Computed values

Q: What does GGA-PBEsol give for a (100) slab of InRh$_{2}$Hf$_{2}$ (No. 127) (film thickness 11.3 Å)?
A: The γ$_{surf}$ is 1.91 J/m2.

Task: estimate the PBEsol+D3(BJ)+U result for a (010) slab of ZnHgMgS$_{3}$ (No. 44) (film thickness 8.0 Å) (remark: doubtful: it includes the strain energy of another functional's geometry).
Answer: γ$_{surf}$ 0.66 J/m2

Q: What does r2SCAN-L give for a (001) slab of In$_{2}$IrLa (No. 63) (film thickness 4.1 Å) (remark: doubtful: it includes the strain energy of another functional's geometry)?
A: The γ$_{surf}$ is 1.06 J/m2.

Q: What does GGA-PBEsol give for a (100) slab of Ga$_{2}$WHf$_{2}$ (No. 127) (film thickness 10.3 Å)?
A: The γ$_{surf}$ is 2.56 J/m2.

Task: estimate the HSE result for a (110) slab of Pt$_{2}$ZrSr (No. 123) (film thickness 12.0 Å) (remark: doubtful: it includes the strain energy of another functional's geometry).
Answer: γ$_{surf}$ 0.89 J/m2

Q: What does r²SCAN give for a (100) slab of WFr$_{2}$OCl$_{5}$ (No. 107) (film thickness 10.7 Å)?
A: The γ$_{surf}$ is 0.11 J/m2.

Task: estimate the r2SCAN+rVV10 result for a (11$\bar{2}$0) slab of In$_{4}$PAsSb$_{2}$ (No. 156) (film thickness 6.6 Å) (remark: doubtful: it includes the strain energy of another functional's geometry).
Answer: γ$_{surf}$ 0.55 J/m2

Q: What does SevenNet-0 (machine-learned potential) give for the (001) surface of K2IrCl2Br4 (C2/m) (17.5 Å film)?
A: The γ$_{surf}$ is 0.05 J/m2.